## clean monoclinic HfO$_2$(001) surface, etch step *OH + *OH → *O + H2O(g) (H2O forming from OH and a neighbouring OH; once the site has reacted with 2 HBr), A = 1.06 nm² per surface cell
RPBE//r²SCAN+rVV10 results
remark: not checked against measurements; the product is barely a minimum; the surface is metastable, as it has a lower form
E$_{des}$(product): -0.15 eV

## dissociation of an isolated BFI$_2$ molecule into BFI and I⁻ upon capture of a free electron
PBE0-D3(BJ)//ωB97X-D3(BJ) results
remark: not checked against measurements
thermodynamic threshold energy at 0 K: 0.42 eV

## a shorted capacitor of polar (Pca21) Hf0.5Zr0.5O2 (001) between Mo(110) electrodes, 8 cation planes thick, ordered alloy, bcc Mo strained to fit the film, abrupt single-domain model, polarization counted from cubic fluorite, with 1/2 O added for each outermost cation at its top interface, polarized away from the top interface
LDA on r²SCAN+rVV10 geometries results
remark: not checked against measurements
shift in the top-electrode electron injection barrier, referenced to the stoichiometric interface: -0.19 eV

## beta-silicon nitride, Sb$_{Si}$, N↑ − N↓ equivalent to 0 μB at q = -1 and 1 μB at q = -2
HSE06 hybrid DFT results
remark: it has rearranged away from the named sites; such barriers missed their lab check, and real ones can be far lower
classical barrier to electron trapping by the defect in charge state -1, from configuration-coordinate curves: 0.02 eV
activation barrier for capture of an electron at charge -1, Marcus model: 0.02 eV

## bare Mo(110) surface, MoCl5 adsorbed on a full inhibitor layer of ethanethiol (bound by EtSH → C2H5S* + ½ H2; 5.9 per nm²), slab cell with a surface area of 1.54 nm²
transition-state theory on r²SCAN+rVV10 results
remark: not checked against measurements; each molecule is taken to wait as the bound ion; the adsorbed precursor is ionized, so this holds only at about one per cell; with estimated vibrations
molecular desorption activation energy from the local Arrhenius slope at 400 °C: 2.45 eV
log10 of the pre-exponential factor for molecular desorption in s⁻¹ at 400 °C: 16.8
decadic logarithm of the molecular desorption rate constant in s⁻¹ at 250 °C: -6.8
decadic logarithm of the molecular desorption rate constant in s⁻¹ at 400 °C: -1.5
decadic logarithm of the molecular desorption rate constant in s⁻¹ at 550 °C: 1.8

## intermediate in the gas-phase exchange of ligands between HfI$_4$ and AlH(CH$_3$)$_2$ to give HfHI$_3$ and Al(CH$_3$)$_2$I, singlet, with both the reactant and the product bonds
ωB97X-D3(BJ) results
length of the Hf–I bond that is cleaved in the reaction: 2.78 Å
Mayer bond order of the Hf–I bond broken in the reaction: 0.83
length of the Al–H bond that is cleaved in the reaction: 1.67 Å
Mayer bond order of the Al–H bond broken in the reaction: 0.45
r_Hf–H (bond formed during the reaction): 1.98 Å
MBO of the Hf–H bond that forms in the reaction: 0.45

## gaseous MoOClBr, name: bromochlorooxomolybdenum
r²SCAN-D4//ωB97X-D3(BJ) results
remark: not checked against measurements
vertical IP: 9.06 eV
AIE: 8.84 eV
vertical electron affinity EA_v: 1.83 eV
EA_ad: 1.93 eV
anion vertical electron detachment energy (VEDE): 1.99 eV

## F-loss channel forming SnFBr⁻ in DEA to gaseous SnF$_2$Br
r²SCAN-D4//ωB97X-D3(BJ) results
remark: not checked against measurements
thermodynamic threshold energy at 0 K: 1.52 eV

## H-passivated Si(001)-2×1, except at the reaction site, with a single subsurface Sb atom just below that site, reaction Cl* + H* → HCl(g) (recombinative desorption) at neighbouring atoms of two dimers in one row (Si-Cl and Si-H), lateral cell area of 2.36 nm²
RPBE//r²SCAN+rVV10 results
remark: not checked against measurements
reaction energy to the adsorbed products, before desorption: 1.84 eV

## two-atom system of uncharged Ar and Hf in free space, lowest state found, E(AB) − E(A) − E(B)
scalar-relativistic ωB97M-V results
remark: not checked against measurements; lacks spin-orbit coupling, which matters here
pair potential V(r) at r = 1.6 Å: 14.66 eV
pair potential V(r) at r = 1.8 Å: 7.028 eV
pair potential V(r) at r = 2 Å: 3.418 eV
pair potential V(r) at r = 2.2 Å: 1.721 eV
pair potential V(r) at r = 2.4 Å: 0.895 eV
pair potential V(r) at r = 2.6 Å: 0.505 eV

## HfO$_2$ (polar orthorhombic, No. 29) doped with Y and Ta on 6.25% and 6.25% of the cation sites respectively, fully relaxed, one Hf$_{28}$Y$_2$Ta$_2$O$_{64}$ special quasirandom structure (SQS), single-domain, x_1 along the long axis and x_3 along P, with P referenced to fluorite
r²SCAN+rVV10 results
remark: not checked against measurements
33 component of the piezoelectric strain tensor d: -2.2 pm/V
31 component of the piezoelectric strain tensor d: -2.8 pm/V
32 component of the piezoelectric strain tensor d: -1.8 pm/V
15 component of the piezoelectric strain tensor d: -2.3 pm/V
24 component of the piezoelectric strain tensor d: 7.0 pm/V
d33,f (clamped film, along c): -3.65 pm/V

## normal-density SiO$_2$ continuous random network generated by bond switching, reaction Si-O + NH3 → Si-NH2 + H-O of one molecule with one Si-O bond, activated complex for one scissile bond (1.63 Å, chosen for a low TS), attacked Si center bound to 4 O, leaving-group O to 2 Si at 131° to the scissile bond
r²SCAN+rVV10 results
remark: the glass is a bond-switching model
attacked-Si Bader charge: 3.23 e
atoms-in-molecules (AIM) net charge of the leaving oxygen: -1.54 e
Bader charge q of the N from the incoming molecule: -1.50 e
net Bader charge on the transferring H: 0.57 e

## gas-phase reaction InMe2(dmp) + H2O → InMe(OH)(dmp) + CH4, dmp: 3-dimethylaminopropyl
PBE0-D3(BJ) results
remark: not checked against measurements
ΔH$_{rxn}$ at 298 K: -69.5 kJ/mol
ΔS$_{rxn}$ at 298 K and 1 bar: -12 J/(mol K)

## amorphous InGaZnO4 of low density (4.75 g/cm³), O atom (neighbours Ga at 1.82 Å (which has 4 O), Zn at 1.90 Å (4 O), In at 2.10 Å (4 O); 3.04 Å from the defect) at an O vacancy (charge +1; the missing O was bonded to 1 In and 1 Ga; nearest metals Ga at 1.9 Å, In at 1.9 Å, In at 3.2 Å, Zn at 3.5 Å and Zn at 3.9 Å)
LAK on r²SCAN geometries results
remark: a learned potential made the glass; this form is never the stable one in HSE06
s-projected atomic spin population (PAW sphere): 0.004 electrons
α minus β p-electron population in the atom's PAW sphere: 0.071 electrons

## amorphous MoO$_3$ surface bearing 4.1 OH groups per square nanometer, a model of the native oxide on Mo metal, reaction O-H* + MoO2Cl2 → O-MoO2Cl* + HCl at a full inhibitor layer of (dimethylamino)trimethylsilane (bound by SiMe3(NMe2) + H* → SiC3H9* + C2H7N; 2.7 per nm²), less one molecule per cell,, surface cell area 1.46 nm², p = 10 Pa
transition-state theory on HSE06-D3(BJ)//r²SCAN+rVV10 results
remark: not checked against measurements; from a constrained structure, not a true saddle; one patch of a glass that a learned potential made; with estimated vibrations
Arrhenius E$_a$ of the reaction from the adsorbed state at 400 °C: 0.75 eV
log10(k/s⁻¹) from the adsorbed state at 400 °C: 7.6
log10 γ (γ = reaction probability per collision) at 400 °C: -3.2

## gas-phase dissociation SiMe2Br⁺ → SiMe2⁺ + Br
ωB97M-V//ωB97X-D3(BJ) results
remark: not checked against measurements
ΔE$_{diss}$(0 K): 4.11 eV

## GaAl7N8 in Cm, La on Ga's site, an ordered alloy
r2SCAN meta-GGA results
shortest La–N bond length, q = +1: 2.25 Å
displacement of La from the lattice site in charge state +1: 0.18 Å
shortest La–N bond length, q = 0: 2.26 Å
displacement of La from the lattice site in charge state 0: 0.02 Å

## HF-assisted hydrolysis of the Si–H bond of the silicon cluster model Si(SiH$_3$)$_3$-H in aqueous solution, explicit solvation by 3 further H2O, 1 mol dm⁻³ etchant, by an associative mechanism
ωB97M-V/SMD//B3LYP-D4 results
remark: this method missed its lab check
ΔG‡ at 25 °C (maximum rise in G from the reactants or any prior minimum): 140.7 kJ/mol
log10(k$_{Eyring}$/s⁻¹) per bond at 25 °C with 1 mol/L etchant: -11.9
log_10 of the second-order transition-state theory rate constant per bond in M⁻¹ s⁻¹ (25 °C, dilute limit): -11.9

## gaseous SiH2(NCO)⁻, singlet, anion of: dihydrido(isocyanato)silicon
ωB97X-D3(BJ) results
distance between the central Si atom and a coordinating H atom: 1.535 Å
interatomic distance d(Si-N): 1.848 Å
angle subtended at Si by two H atoms: 94 degrees
∠H–Si–N: 96 degrees

## CF$_2$ on AlN(0001) with the top Al atoms 75% NH$_2$- and 25% NH$_3$-covered, intact molecule, surface coverage 1.00 nm^-2
r²SCAN+rVV10 results
remark: the slab has an unscreened polarization field; at best metastable, as a reacted form is lower in r2SCAN+rVV10
Q$_{Bader}$(adsorbate), net: -0.13 e
VL shift upon adsorption: 0.30 eV

## Er-doped wurtzite GaN with Er on 50% of cation sites, unstressed, disorder represented by a single Ga$_{24}$Er$_{24}$N$_{48}$ quasirandom cell
r²SCAN+rVV10 results
remark: not checked against measurements
static dielectric tensor component ε$_{11}$ = ε$_{22}$ at constant strain (3 ∥ c): 11.86
static dielectric tensor component ε$_{33}$ at fixed strain: 15.61

## Hf$_{0.5}$Zr$_{0.5}$O$_2$ (polar orthorhombic, No. 29) doped with In and Nb on 12.5% and 12.5% of the cation sites respectively, unstressed, disorder represented by a single Hf$_{12}$Zr$_{12}$In$_4$Nb$_4$O$_{64}$ quasirandom cell
r²SCAN+rVV10 results
remark: not checked against measurements
a-axis lattice constant: 5.255 Å
b: 5.024 Å
lattice parameter c: 5.063 Å

## gaseous Pt(OH)2, name: dihydroxoplatinum
CCSD(T)//ωB97X-D3(BJ) results
remark: not checked against measurements
anion vertical electron detachment energy (VEDE): 2.90 eV

## gas-phase reaction BiH2(NiPr2) → BiH2 + NiPr2
a collision-limit estimate on ωB97M-V//PBE0-D3(BJ) results
remark: not checked against measurements
log10(k∞,max/s⁻¹) at 200 °C: 2.2
log10(k∞,max/s⁻¹) at 300 °C: 5.0
log10(k∞,max/s⁻¹) at 400 °C: 7.0